Calculated properties

BEEF-vdW on rev-vdW-DF2 geometries run on clean Cu(111), ordered monolayer of the phosphonic acid C10H6F17O3P (R-PO(OH)2 → RPO3* + H2, R = 1H,1H,2H,2H-perfluorodecyl), areal density 2.6 nm⁻², 1-molecule supercell (remark: not checked against measurements) finished: SAM formation energy per molecule vs the unfunctionalized surface and gas-phase precursor (negative if exothermic) = -0.95 eV, φ (uncoated substrate) = 4.99 eV
rev-vdW-DF2 run on bare Ru(0001), ordered monolayer of the phosphonic acid C11H26NO3P (R-PO(OH)2 → RPO3H* + ½ H2, R = 11-aminoundecyl), 3.97 molecules per nm², 1 per cell (remark: not checked against measurements) finished: SAM formation energy per molecule vs the unfunctionalized surface and gas-phase precursor (negative if exothermic) = -2.99 eV, reaction energy per unit area relative to the uncoated surface and gas-phase molecules (negative = favorable) = -11.9 eV/nm², φ (uncoated substrate) = 5.34 eV
BEEF-vdW on rev-vdW-DF2 geometries run on clean Pt(111), ordered monolayer of the thiol C6H6S (R-SH → RS* + ½ H2, R = phenyl), areal density 5 nm⁻², 2-molecule supercell (remark: not checked against measurements) finished: SAM formation energy per molecule vs the unfunctionalized surface and gas-phase precursor (negative if exothermic) = -0.88 eV, φ (uncoated substrate) = 5.92 eV
rev-vdW-DF2 run on bare monoclinic WO3(001), ordered monolayer of the thiol C4H10S (R-SH → RS* + H*, R = butyl, H* on a surface anion), 3.69 molecules per nm², 2 per cell (remark: not checked against measurements; protons moved, so the layer isn't quite the equation's product) finished: SAM formation energy per molecule vs the unfunctionalized surface and gas-phase precursor (negative if exothermic) = -1.20 eV, reaction energy per unit area relative to the uncoated surface and gas-phase molecules (negative = favorable) = -4.4 eV/nm²